{"compound": "nickel zinc oxide Ni3ZnO7", "space_group": "R-3, No. 148", "system": "+2% biaxial strain parallel to (0001)", "method": "r2SCAN meta-GGA", "V/N [Å3/atom]": 10.2}
{"compound": "ruthenium nickel silicide RuNi7Si8", "space_group": "Cm, No. 8", "method": "DFT (PBEsol)", "V/N [Å3/atom]": 12.1}
{"compound": "mercury lead zinc telluride HgPbZn2Te4", "space_group": "C2/m, No. 12", "method": "DFT-LDA", "remark": "doubtful: it includes the strain energy of another functional's geometry", "formation energy from the elements [eV atom⁻¹]": -0.16}
{"compound": "At2 C1 In2", "space_group": "P-3m1, No. 164", "method": "OFR2", "remark": "doubtful: it includes the strain energy of another functional's geometry", "formation energy from the elements [eV atom⁻¹]": 0.23}
{"compound": "tantalum nitride Ta4N5", "space_group": "I4/m, No. 87", "system": "-3% biaxial strain parallel to (100)", "method": "MS1", "DOS within ~0.2 eV of EF [states/eV per atom]": 0.175}
{"compound": "Bi1 Cs2 O4 Sb1", "space_group": "C2, No. 5", "method": "r2SCAN meta-GGA", "formation energy from the elements [eV atom⁻¹]": -1.55}
{"compound": "Rb2Ag2TiSe4", "space_group": "C222", "method": "PET-MAD-S 1.6 (machine-learned potential)", "lowest zone-centre optic mode frequency (negative when imaginary) [cm⁻¹]": 28.15}
{"compound": "I3 O1 P1", "space_group": "Pmn2_1, No. 31", "system": "+1.5% axial strain in the [001] direction", "method": "r²SCAN+rVV10", "remark": "doubtful: the differences between the cells may be largely numerical noise or rounding", "calculated VBM–CBM gap [eV]": 2.46}